Computed values

Calculations on Ca₂AuCuP₂ [P-6m2, hexagonal] (+1% biaxial strain in (10-10), no Poisson relaxation) with v2-sregTM yield an electronic DOS in a window of about ±0.2 eV centered on the Fermi energy of 0.205 states/eV per atom. With MS0, we obtain for CrB-type tantalum monoboride an electronic DOS in a window of about ±0.2 eV centered on the Fermi energy of 0.203 states/eV per atom and a mean carrier speed at the Fermi energy of 6.880 10⁵ m/s. With r2SCAN+SOC, we obtain for eta-AuSn₄ [Ccce, orthorhombic] ((010) in-plane biaxial strain of -0.8%) an electronic DOS in a window of about ±0.2 eV centered on the Fermi energy of 0.406 states/eV per atom, a total energy per atom referenced to zero strain of 0.931 meV/atom and an average in-plane stress (tensile positive) of -0.838 GPa. With DFT (PBEsol), we obtain for Zr4IrGa [I422] an electronic DOS in a window of about ±0.2 eV centered on the Fermi energy of 0.915 states/eV per atom, a shear modulus (VRH average) of 39.57 GPa, a polycrystalline Young's modulus (Hill) of 108.2 GPa, a second-order elastic constant C11 of 195.1 GPa, a second-order elastic constant C12 of 117.5 GPa and a second-order elastic constant C13 of 106.9 GPa.